Task: estimate the r²SCAN result for trigonal ReTm2Ba3O9 (P-3m1, trigonal).
Answer: states at the Fermi level 0.13 per eV per atom

Task: estimate the r²SCAN result for orthorhombic RuTiP (Pnma, orthorhombic).
Answer: states at the Fermi level 0.72 per eV per atom